Simulation summary

1. C3≡Si• dangling bond near the SiO2/4H-SiC polar-face interfaces, model 2, 0.7 Å into the 4H-SiC from interface 1, the Si face, (0001), of 4H-SiC against SiO2, total charge 0, reaction: Si• + H2 → Si-H + H: RPBE (remark: one path at one site in one model; the same calculation in HSE06 missed its lab check) energy of the initial state relative to the neutral dangling bond alone and H2 in the gas 0.89 eV, reaction energy from separated reactants to separated products 1.07 eV